{"formula": "interstitial Cr inside the layer in free-standing monolayer 2H-MoS2", "xc": "HSE06 hybrid DFT", "remark": "the same atoms are lower as another defect; a hybrid suits the metal reservoir poorly; not checked against measurements", "neutral defect formation energy referenced to bcc Cr [eV]": 4.48}